Simulation summary

compound & symmetry & case & functional & remark & result \\
\hline
trigonal W2C & P-31m & platinum incorporated on the tungsten sublattice (PtW), rich limits set by the pure elements or spontaneous vacancies, ignoring other compounds & r²SCAN & not checked against measurements & solution energy (W-rich, Pt from bulk Pt) 1.32 eV; solution energy (C-rich, Pt from bulk Pt) 1.28 eV \\
anatase TiO2 & I41/amd & copper incorporated on the titanium sublattice (CuTi), net spin 2 μB at charge -1 and 1 μB at charge -2 & HISS & a lower electronic state was found; from an extrapolated curve; such barriers missed their lab check, and real ones can be far lower & classical capture barrier from the configuration-coordinate curves (electron capture at charge -1) 0.40 eV \\
the reaction MoO2I2* → MoOI2* + O* on Mo(321) precovered with 7.2 CH3 per nm² & - & 1.11 nm² cell & harmonic transition-state theory on optB88-vdW//rev-vdW-DF2 & the same calculation in rev-vdW-DF2 missed its lab check on clean surfaces' barriers; the saddle has no imaginary mode on a rigid slab; the layer rearranges into a higher form than its reference, and a lower one may exist; the search may have missed a lower arrangement of the layer; may be too fast, as any rise to the separated fragments isn't counted & log10 of the reaction probability per collision from the gas (300 °C, if the layer doesn't block it) 0.0 \\
the aqueous cleavage of the Ti-O bond of Ti(OSiH3)2(OH)-OSiH3 (a cluster model of a silicate of Ti) by F⁻ & - & 3 further explicit waters, etchant at 1 mol/L, a path on which the metal first binds the new group & ωB97M-V/C-PCM//B3LYP-D4 & this method missed its lab check; the change with temperature is unreliable; the metal has fewer neighbors than in many solids, so may react far more easily than its film; the metal may hold too few waters; ωB97M-V's barriers on metals are below measured ones; forms with a further bridge, which can be much lower, were left out & log10 of the Eyring rate per bond in s⁻¹ (80 °C, 1 mol/L of etchant) 4.3 \\
α-quartz SiO2 & P3221 & Mg on Si's site next to P on Si's site, in its lowest form at each charge & HSE & the supercell may bias an open shell's anisotropy; not checked against measurements & change in formation energy at a hydrostatic volume change of -1.5% (charge 0) 26 meV; change in formation energy at a hydrostatic volume change of +1.5% (charge 0) -25 meV; change in formation energy at -2% biaxial strain in the (001) plane (charge 0) 72 meV; change in formation energy at +2% biaxial strain in the (001) plane (charge 0) -74 meV; change in formation energy at -1% strain under uniaxial stress along [100] in the most favourable orientation (charge 0) -24 meV; change in formation energy at +1% strain under uniaxial stress along [100] in the most favourable orientation (charge 0) -48 meV \\
bare amorphous InGaZnO4 & - & band of the Ga-C stretch of CH3 bonded to Ga (one mode per cell) at the reacting site after the step AlMe2* → AlMe* + Me* (earlier: AlMe3 monomer dissociates at its bond to Me), 1.2 nm² cell & GGA-PBEsol & such values missed their lab check in r2SCAN+rVV10; one small patch, and a learned potential made the glass; the product may have lower forms & harmonic wavenumber 589 cm-1 \\
ordered Hf0.5Zr0.5O2 & P21 & manganese incorporated on the zirconium sublattice (MnZr), an ordered alloy & DD-RSH-CAM & - & distance from the Mn atom to its nearest neighbour, O (charge +1) 1.86 Å; displacement of the Mn atom from the lattice site (charge +1) 0.42 Å; distance from the Mn atom to its nearest neighbour, O (charge 0) 1.86 Å; displacement of the Mn atom from the lattice site (charge 0) 0.31 Å; distance from the Mn atom to its nearest neighbour, O (charge -1) 1.92 Å; displacement of the Mn atom from the lattice site (charge -1) 0.24 Å \\
reactant complex (RC) for the ligand-exchange reaction WH(CH3)5 + BH3 → WH2(CH3)4 + BH2CH3 in the gas phase & - & singlet & r2SCAN-D4//ωB97X-D3(BJ) & not checked against measurements & enthalpy at 298 K relative to the separated reactants -119.4 kJ/mol \\
gaseous Zr(C13H14)(OMe)(Me) (C13H14 has SMILES CC(C)(c1ccc[cH-]1)c1ccc[cH-]1) & - & from the crystal with space group P21/c, 4 formula units per primitive cell & rev-vdW-DF2 & - & lowest harmonic wavenumber 13 cm-1 \\
amorphous gallium zinc oxide with an atomic Ga:Zn ratio of 1:5 & - & Zn atom (neighbours O at 1.92, 1.94, 1.98 and 2.21 Å; nearest metal Zn at 2.82 Å; 5.4 Å from the defect) at an O vacancy holding one H (charge 0; as H on metal; the missing O was bonded to 4 Zn; nearest metals Zn at 1.9 Å, Zn at 2.0 Å, Zn at 2.1 Å, Zn at 2.4 Å and Zn at 3.6 Å) & HSE06 on r2SCAN geometries & a learned potential made the glass; this form is never the stable one in HSE06 & net s spin on the atom (in its PAW sphere) 0.002 electrons; net p spin on the atom (in its PAW sphere) 0.002 electrons; net d spin on the atom (in its PAW sphere) 0.001 electrons \\
tetragonal FeNi & P4/mmm & L10 structure & GGA-PBEsol & - & Bader charge of Fe (on the site beside 4 Fe and 8 Ni) 0.24 e; Bader charge of Ni (on the site beside 4 Ni and 8 Fe) -0.24 e; atomic magnetic moment of Fe 2.52 μB; atomic magnetic moment of Ni 0.68 μB \\
orthorhombic Si2N2O & Cmc21 & nitrogen–oxygen complex (NO–ON), charge +1, spin 1/2, about C1 symmetry, nucleus: N with 3 Si at 1.72 Å, 2.68 Å from the atom with the most spin & HSE & - & principal ¹⁴N hyperfine value (smallest in size) 4.69 MHz; principal ¹⁴N hyperfine value (middle in size) 4.80 MHz; principal ¹⁴N hyperfine value (largest in size) 14.6 MHz; core-polarization part of the isotropic ¹⁴N hyperfine coupling -3.03 MHz \\
aqueous cleavage of the Zn-O bond of Zn(OH)(H2O)2-OZn(OH)(H2O)2 (a cluster model of an oxide of In, Ga, Zn or Sn, such as IGZO or ITO) by water (helped by NH3) & - & 3 further explicit waters, etchant at 1 mol/L, hydrolysis & ωB97M-V/C-PCM//B3LYP-D4 & this method missed its lab check; the metal has fewer neighbors than in many solids, so may react far more easily than its film; the metal may hold too few waters; ωB97M-V's barriers on metals are below measured ones; forms with a further bridge, which can be much lower, were left out & Gibbs energy barrier at 25 °C (largest rise from the reactants or any minimum reached first, even off the path) 59.5 kJ/mol; log10 of the Eyring rate per bond in s⁻¹ (25 °C, 1 mol/L of etchant) 2.4 \\
zinc-blende AlAs & F-43m & Mn on Al's site, in its lowest form at each charge & r²SCAN & not checked against measurements & isotropic principal value of the elastic dipole (positive if it expands the crystal) (charge -1, Fermi level at the valence band top) 2.1 eV \\
tetragonal HfSiO4 & I41/amd & fluorine–silicon complex (FO–SiHf), charge 0, C1 symmetry, local vibrational mode: the only one, mainly a stretch of Si-F, in a phonon gap & HSE06 at r2SCAN's lattice & its lab check passed, but had no case like this & harmonic wavenumber 825 cm-1 \\
short-circuited TiN(111)/Al0.67Sc0.33N(0001)/TiN(111) capacitor with a wurtzite film and Ti-terminated electrodes & - & 8 cation planes thick, ordered alloy with zigzag chains of the rarer cation, rock-salt TiN strained to fit the film, abrupt single-domain model, polarized from bottom to top, with one added H atom in the top electrode, one per 55 Å², neutral cell & RPBE on r2SCAN+rVV10 geometries & not checked against measurements; the electrode is strained by up to 5.6% & formation energy of the added H (relative to H2 at 0 K, uncorrected) 2.93 eV \\